Task: estimate the MGGAC result for rhombohedral Pb<sub>2</sub>GeBr<sub>6</sub> (space group R-3m, #166).
Answer: m<sub>e</sub>* 0.60 m_e

Q: What does HLE16 give for Mg3WN4 (space group C2/m)?
A: The m<sub>e</sub>* is 1.64 m_e.

Task: estimate the r2SCAN meta-GGA result for monoclinic Mg<sub>2</sub>MnCl<sub>6</sub> (space group C2/m, #12) (in the ferromagnetic phase) (remark: doubtful).
Answer: m<sub>e</sub>* 2.00 m_e

Task: estimate the N12 result for monoclinic KTlO (space group C2/m, #12) (uniaxial strain ∥ [100]: +0.8%).
Answer: m<sub>e</sub>* 0.41 m_e

Task: estimate the PBEsol+D3(BJ) result for monoclinic Cu<sub>2</sub>InAlO<sub>4</sub> (space group P2/m, #10) (at 4.5 GPa).
Answer: m<sub>e</sub>* 0.57 m_e

Q: What does DFT (PBEsol) give for monoclinic NaLa<sub>2</sub>TaO<sub>6</sub> (space group P2<sub>1</sub>/c, #14) (+3% [010]/[001] shear strain) (remark: doubtful)?
A: The m<sub>e</sub>* is 2.46 m_e.

Task: estimate the DFT (PBEsol) result for Al2SiO5 (space group Pnnm) (+5.4% shear strain between [100] and [001]) (remark: doubtful: the differences between the cells may be largely numerical noise or rounding).
Answer: m<sub>e</sub>* 0.44 m_e

Q: What does r²SCAN+D4+SOC give for orthorhombic C<sub>2</sub>N<sub>2</sub>S<sub>2</sub>Se (space group Pnma, #62) (at 1 GPa)?
A: The m<sub>e</sub>* is 0.74 m_e.

Q: What does LAK give for orthorhombic Ba<sub>3</sub>ZrTi<sub>2</sub>O<sub>9</sub> (space group Amm2, #38) (biaxially strained by +1% in the (001) plane)?
A: The m<sub>e</sub>* is 0.80 m_e.

Q: What does vdW-DF-C09 give for tetragonal strontium orthoplumbate (space group I4/mmm, #139)?
A: The m<sub>e</sub>* is 0.39 m_e.

Task: estimate the SCAN result for hexagonal CoGaO<sub>3</sub> (space group P6<sub>3</sub>/mmc, #194).
Answer: m<sub>e</sub>* 1.91 m_e

Task: estimate the DFT (PBEsol) result for Ruddlesden–Popper K<sub>2</sub>SrTa<sub>2</sub>O<sub>7</sub> (-3% strain along [110], no Poisson relaxation).
Answer: m<sub>e</sub>* 0.42 m_e